Simulation summary

At the DFT (r2SCAN) level, Ga3 Si1 Y6 Zn2 (I4mm, No. 107) shows a D(E) averaged from about 0.4 eV below to about 0.4 eV above EF of 0.481 states/eV per atom.
At the vdW-DF-C09 level, Mo1 N2 Ru1 Ti1 V1 (C2, No. 5) shows a D(E) averaged from about 0.4 eV below to about 0.4 eV above EF of 0.646 states/eV per atom.
At the DFT (PBEsol) level, Co1 Nb5 (P4/mmm, No. 123) shows a D(E) averaged from about 0.4 eV below to about 0.4 eV above EF of 1.101 states/eV per atom and a largest normal-mode wavenumber at the simulation cell's Brillouin-zone center of 239.7 cm-1.
At the DFT (PBEsol) level, Bi2 In1 Sr1 (C2/m, No. 12) shows a D(E) averaged from about 0.4 eV below to about 0.4 eV above EF of 0.455 states/eV per atom.
At the DFT (PBEsol) level, Ag4 Al1 Ga3 Sc4 (Imm2, No. 44) shows a D(E) averaged from about 0.4 eV below to about 0.4 eV above EF of 0.657 states/eV per atom and a largest normal-mode wavenumber at the simulation cell's Brillouin-zone center of 310.6 cm-1.
At the DFT (PBEsol) level, Al1 Au1 (P-3m1, No. 164) (m/n superlattice, m = 2, n = 2) shows a D(E) averaged from about 0.4 eV below to about 0.4 eV above EF of 0.364 states/eV per atom, an orientationally averaged unscreened plasma frequency of 7.251 eV, a Drude plasma frequency for light polarized in the basal plane of 7.706 eV, a free-carrier plasma energy in the c direction of 6.242 eV, a directionally averaged resistivity–mean free path product of 10.02 10⁻¹⁶ Ω m² and an in-plane ρλ product of 8.487 10⁻¹⁶ Ω m².
At the AM05 level, Y4HfZrN6 (C2/m) shows a D(E) averaged from about 0.4 eV below to about 0.4 eV above EF of 0.190 states/eV per atom.
At the hybrid DFT (HSE06) level, In1 N1 Y3 (Pm-3m, No. 221) shows a D(E) averaged from about 0.4 eV below to about 0.4 eV above EF of 0.326 states/eV per atom.
At the vdW-DF level, Ta1 W3 (R-3m, No. 166) (constrained to the W3Fe lattice) shows a D(E) averaged from about 0.4 eV below to about 0.4 eV above EF of 0.374 states/eV per atom.
According to HISS, LaCuGa (Imm2) (on the lattice of LaPdGa) has a D(E) averaged from about 0.4 eV below to about 0.4 eV above EF of 0.403 states/eV per atom.
According to DFT (PBEsol), Cu1 O4 Sc2 (P4/ncc, No. 130) (remark: not the ground state) has a D(E) averaged from about 0.4 eV below to about 0.4 eV above EF of 0.138 states/eV per atom, a near-EF spin polarization of 13.69 %, an isotropic shear modulus μ (Hill approximation) of 72.98 GPa, a VRH Young's modulus of 190.4 GPa, a c11 of 235.1 GPa and a c12 of 142.7 GPa.
At the hybrid DFT (HSE06) level, C1 Ge4 Si1 Sn2 (Pm, No. 6) shows a D(E) averaged from about 0.4 eV below to about 0.4 eV above EF of 0.142 states/eV per atom and an enthalpy of mixing ΔH_mix from the Pm end members Ge4Si3C and Ge4Sn3C of 90.99 meV/atom.
According to DFT (PBEsol), dimolybdenum nitride (Pmmn, No. 59) has a D(E) averaged from about 0.4 eV below to about 0.4 eV above EF of 0.415 states/eV per atom.
At the DFT (PBEsol) level, Ca1 Mg1 N2 Rh2 (P4/mmm, No. 123) shows a D(E) averaged from about 0.4 eV below to about 0.4 eV above EF of 0.487 states/eV per atom and a largest normal-mode wavenumber at the simulation cell's Brillouin-zone center of 822.9 cm-1.
At the DFT (r2SCAN) level, S5 Se3 Sn2 W1 Zr1 (P1, No. 1) shows a D(E) averaged from about 0.4 eV below to about 0.4 eV above EF of 0.357 states/eV per atom.
According to HISS, In3 Pd3 Pt3 Sc2 Zr1 (Imm2, No. 44) ((100) plane strained biaxially by -2%) has a D(E) averaged from about 0.4 eV below to about 0.4 eV above EF of 0.376 states/eV per atom, an E(ε) − E(0) of 11.41 meV/atom and a mean in-plane stress σ∥ (positive = tensile) of -5.495 GPa.
At the r2SCAN+SOC level, Ba2Ag6SnPb (Amm2) shows a D(E) averaged from about 0.4 eV below to about 0.4 eV above EF of 0.415 states/eV per atom.
At the DFT (r2SCAN) level, Eu1 La1 Po2 (P4/mmm, No. 123) shows a D(E) averaged from about 0.4 eV below to about 0.4 eV above EF of 0.571 states/eV per atom, a near-EF spin polarization of 18.57 %, a largest normal-mode wavenumber at the simulation cell's Brillouin-zone center of 123.1 cm-1 and a largest atomic spin magnetic moment of 6.965 Bohr magnetons.
At the r2SCAN+SOC level, LaRh2In3 (P6/mmm) shows a D(E) averaged from about 0.4 eV below to about 0.4 eV above EF of 0.695 states/eV per atom.
According to HISS, Cu2 Lu1 O4 (I41/a, No. 88) has a D(E) averaged from about 0.4 eV below to about 0.4 eV above EF of 0.121 states/eV per atom, a near-EF spin polarization of 100 % and a largest atomic spin magnetic moment of 0.525 Bohr magnetons.
According to hybrid DFT (HSE06), Ge1 Pb1 Si2 Sn4 (Cm, No. 8) has a D(E) averaged from about 0.4 eV below to about 0.4 eV above EF of 0.075 states/eV per atom and an enthalpy of mixing ΔH_mix from the C2/m end members Sn2GeSi and Sn2PbSi of 7.164 meV/atom.
According to DFT (PBEsol), ordered In3Se0.5S1.5 (Pm, No. 6) has a D(E) averaged from about 0.4 eV below to about 0.4 eV above EF of 0.235 states/eV per atom, a largest normal-mode wavenumber at the simulation cell's Brillouin-zone center of 212.2 cm-1 and an enthalpy of mixing ΔH_mix from the R-3m end members In3Se2 and In3S2 of 2.967 meV/atom.
According to DFT (r2SCAN), titanium(II) telluride (Pnma, No. 62) (constrained to the ZrTe lattice) has a D(E) averaged from about 0.4 eV below to about 0.4 eV above EF of 0.756 states/eV per atom and a largest normal-mode wavenumber at the simulation cell's Brillouin-zone center of 211.3 cm-1.
According to DFT (PBEsol), Ti4Nb7Mo (I4/mmm) has a D(E) averaged from about 0.4 eV below to about 0.4 eV above EF of 1.529 states/eV per atom.
At the AM05 level, In1 Sn1 (Fddd, No. 70) shows a D(E) averaged from about 0.4 eV below to about 0.4 eV above EF of 0.494 states/eV per atom.
According to HISS, Fe1 Pb2 (Fmmm, No. 69) has a D(E) averaged from about 0.4 eV below to about 0.4 eV above EF of 0.404 states/eV per atom and a largest atomic spin magnetic moment of 3.100 Bohr magnetons.
According to optB88-vdW, C3 Si2 Ta1 (P63mc, No. 186) has a D(E) averaged from about 0.4 eV below to about 0.4 eV above EF of 0.286 states/eV per atom.
At the r2SCAN+rVV10 level, Ni3Au3Pd2 (C222) shows a D(E) averaged from about 0.4 eV below to about 0.4 eV above EF of 0.801 states/eV per atom, a near-EF spin polarization of -63.71 %, a largest atomic spin magnetic moment of 0.929 Bohr magnetons and an enthalpy of mixing ΔH_mix from the I4/mmm end members Ni3Pd and Au3Pd of 95.18 meV/atom.
At the N12 level, Ge4 Si3 Sn5 (Cm, No. 8) shows a D(E) averaged from about 0.4 eV below to about 0.4 eV above EF of 0.176 states/eV per atom.
At the DFT (r2SCAN) level, Ir1 Pt10 Rh1 (I4/mmm, No. 139) ((001) plane strained biaxially by +3%, remaining dimensions unchanged) shows a D(E) averaged from about 0.4 eV below to about 0.4 eV above EF of 1.527 states/eV per atom, an E(ε) − E(0) of 46.36 meV/atom and a mean in-plane stress σ∥ (positive = tensile) of 14.90 GPa.
According to DFT (LDA), La1 Si2 Sr1 Zn2 (C2/m, No. 12) has a D(E) averaged from about 0.4 eV below to about 0.4 eV above EF of 0.416 states/eV per atom.
According to DFT (PBEsol), Ru1 Ti4 (R-3m, No. 166) has a D(E) averaged from about 0.4 eV below to about 0.4 eV above EF of 1.063 states/eV per atom, an isotropic shear modulus μ (Hill approximation) of 68.81 GPa, a VRH Young's modulus of 179.2 GPa, a c11 of 236.0 GPa, a c12 of 109.7 GPa and a c13 of 98.91 GPa.